Simulation summary

monoclinic Ir2SnTe6 (No. 12) | r2SCAN+rVV10 | volume-normalized absorption cross section of a small nanosphere in water (400–700 nm): 11 μm²/μm³ | volume-normalized absorption cross section of a small nanosphere in water (700–1350 nm): 4.3 μm²/μm³